- VCr2Mn intermetallic [I4/mmm, No. 139], (100) slab, 8.0 Å slab: r2SCAN WF 4.88 eV